DFT results

Crystal  Symmetry  System  Method  Cell volume per atom [Å^3/atom]
LiRu$_6$P$_4$  P-6m2  -  LDA  13
Ag7In3  P3m1  -2.25% biaxial strain in the (0001) plane  PBE+D3(BJ)  19
ordered InTe$_{0.5}$Se$_{0.25}$S$_{0.25}$  Fmm2  -  PET-OMat-S (machine-learned potential)  31
ordered HgS$_{0.5}$Te$_{0.5}$  P-4m2  +1% biaxial strain in the (001) plane  r²SCAN  31